Computed values

Calculations on Mo₂S₃Se in P3m1, #156 (+2.4% shear strain between [11-20] and [0001]) with GFN1-xTB (tight binding) (remark: doubtful: it relaxed to a cell whose proportions differ from the given one's by over 8%) yield a directional harmonic mean hole mass ⟨1/m_h*⟩⁻¹ of 1.211 mₑ, a strain-induced change in total energy of 0.214 meV atom⁻¹ and a shear stress of 0.152 GPa.
Calculations on Ca4AsBiO in I4mm with DFT-LDA yield a directional harmonic mean hole mass ⟨1/m_h*⟩⁻¹ of 0.258 mₑ.
With optB88-vdW, we obtain for YScAlN₃ in C2/m, #12 a directional harmonic mean hole mass ⟨1/m_h*⟩⁻¹ of 0.411 mₑ.
Calculations on La₂ScAlO₆ in P4/mmm, #123 (at 8 GPa) with AM05 yield a directional harmonic mean hole mass ⟨1/m_h*⟩⁻¹ of 0.737 mₑ.
Calculations on W3MoTe8 in Pmm2 (+3% biaxial strain in the (010) plane) with rev-vdW-DF2 (remark: doubtful) yield a directional harmonic mean hole mass ⟨1/m_h*⟩⁻¹ of 1.111 mₑ and a strain-induced change in total energy of 20.34 meV atom⁻¹.
With DFT (PBEsol), we obtain for brizziite (NaSbO₃) (+1% biaxial strain in the (0001) plane) (remark: doubtful) a directional harmonic mean hole mass ⟨1/m_h*⟩⁻¹ of 4.501 mₑ.
In experiments on unstrained SiC (3C, F-43m), the hole mass is 0.45 m_e. With PBE+D3, we obtain for 3C-SiC in F-43m (+3% biaxial strain in the (111) plane, other dimensions held) a directional harmonic mean hole mass ⟨1/m_h*⟩⁻¹ of 0.496 mₑ, a strain-induced change in total energy of 31.18 meV atom⁻¹ and a mean biaxial stress (tension positive) of 15.67 GPa.
Calculations on Pt₃ZnO₆ in Cmmm, #65 (+1% uniaxial strain along [100]) with DFT (PBEsol) (remark: doubtful) yield a directional harmonic mean hole mass ⟨1/m_h*⟩⁻¹ of 0.852 mₑ.
Calculations on beta-Zn₂V₂O₇ in C2/m, #12 with mBJ (remark: doubtful) yield a directional harmonic mean hole mass ⟨1/m_h*⟩⁻¹ of 1.530 mₑ.
Calculations on Al₃InP₄ in P-43m, #215 (+1% biaxial strain in the (001) plane, other dimensions held) with GLLB-SC yield a directional harmonic mean hole mass ⟨1/m_h*⟩⁻¹ of 0.382 mₑ.
With LAK, we obtain for KYS2 in R-3m (+1.5% uniaxial strain along [11-20]) a directional harmonic mean hole mass ⟨1/m_h*⟩⁻¹ of 0.662 mₑ.
Calculations on In₄Cl₃Br in P4/mmm, #123 (at 4.5 GPa) with optB88-vdW yield a directional harmonic mean hole mass ⟨1/m_h*⟩⁻¹ of 0.179 mₑ.
Calculations on Mg₄SnZnO₆ in P2/m, #10 with DFT (PBEsol) yield a directional harmonic mean hole mass ⟨1/m_h*⟩⁻¹ of 1.653 mₑ.
Calculations on W4SSe7 in Pm with PBE+D3(BJ) yield a directional harmonic mean hole mass ⟨1/m_h*⟩⁻¹ of 0.810 mₑ.
With DFT (PBEsol), we obtain for WMoO6 in P21 (-2.25% uniaxial strain along [010]) (remark: doubtful) a directional harmonic mean hole mass ⟨1/m_h*⟩⁻¹ of 1.654 mₑ.
With r2SCAN+D3(BJ)-ATM, we obtain for LiNbS₃ in R3c, #161 (-3% biaxial strain in the (0001) plane) a directional harmonic mean hole mass ⟨1/m_h*⟩⁻¹ of 0.647 mₑ, a strain-induced change in total energy of 11.12 meV atom⁻¹ and a mean biaxial stress (tension positive) of -3.213 GPa.
With DFT-LDA, we obtain for Ta3VO10 in Pm a directional harmonic mean hole mass ⟨1/m_h*⟩⁻¹ of 2.552 mₑ.
Calculations on Mo₂Se₃Te in P3m1, #156 (-1.5% biaxial strain in the (0001) plane) with PBE+D3(BJ) yield a directional harmonic mean hole mass ⟨1/m_h*⟩⁻¹ of 1.477 mₑ, a strain-induced change in total energy of 6.158 meV atom⁻¹ and a mean biaxial stress (tension positive) of -3.247 GPa.
With DFT (PBE), we obtain for rock-salt RbH (-0.75% biaxial strain in the (001) plane) a directional harmonic mean hole mass ⟨1/m_h*⟩⁻¹ of 0.941 mₑ, a strain-induced change in total energy of 0.299 meV atom⁻¹ and a mean biaxial stress (tension positive) of -0.213 GPa.
Calculations on Li₂TaNbO₆ in R-3, #148 (+2% biaxial strain in the (0001) plane) with DFT (PBEsol) yield a directional harmonic mean hole mass ⟨1/m_h*⟩⁻¹ of 1.897 mₑ.
Calculations on TiSn₂S₆ in P-3m1, #164 (+2.4% biaxial strain in the (0001) plane) with DFT-LDA (remark: doubtful: the gap is so narrow that the bands may be inverted) yield a directional harmonic mean hole mass ⟨1/m_h*⟩⁻¹ of 0.732 mₑ.
Calculations on TiSi₇C₈ in P3m1, #156 with DFT-LDA yield a directional harmonic mean hole mass ⟨1/m_h*⟩⁻¹ of 0.851 mₑ.
With DFT (PBEsol), we obtain for ZrSi₄C₅ in P3m1, #156 a directional harmonic mean hole mass ⟨1/m_h*⟩⁻¹ of 0.416 mₑ.
Calculations on GeSn₂S₃Se₃ in Cm, #8 (on the lattice of ZrSn2S3Se3) with optB88-vdW yield a directional harmonic mean hole mass ⟨1/m_h*⟩⁻¹ of 0.731 mₑ.